- delafossite InCuO₂, +3.38% shear deformation between [0001] and [11-20]: hybrid DFT (HSE06) average electron effective mass 0.46 m₀
- MgPb₃S₄ (P4/mmm, no. 123): optB88-vdW average electron effective mass 0.16 m₀
- HgPbSe₂ (Pnma, no. 62): mTASK average electron effective mass 0.29 m₀
- InAl7As7P (Cm): DFT (PBEsol) (remark: doubtful) average electron effective mass 0.32 m₀
- InAl2P2Sb (Cm): DFT (PBEsol) (remark: doubtful) average electron effective mass 0.35 m₀
- C₁₀H₂₂MnN₄O₁₆P₄ (P-1, no. 2), pressurized to 2.5 GPa: HSEsol (remark: doubtful) average electron effective mass 6.25 m₀
- C₂H₄As₄ (Cc, no. 9): PBEsol+D3 average electron effective mass 0.69 m₀
- C4H3BrN2 (P21/c), at 1 GPa: MS-B86bl average electron effective mass 5.36 m₀
- ordered MoSe₁.₅Te₀.₅ (R3m, no. 160): DFT-LDA average electron effective mass 0.78 m₀
- Cd₂AgCu₃Si₂Se₈ (C2, no. 5): DFT (PBEsol) (remark: doubtful: the gap is so narrow that the bands may be inverted) average electron effective mass 0.05 m₀
- TaYN₂O (Pmc2₁, no. 26), pressurized to 5 GPa: DFT (r2SCAN) (remark: doubtful) average electron effective mass 0.98 m₀
- InSbCl₆ (C2/m, no. 12): DFT (PBEsol) (remark: doubtful) average electron effective mass 0.50 m₀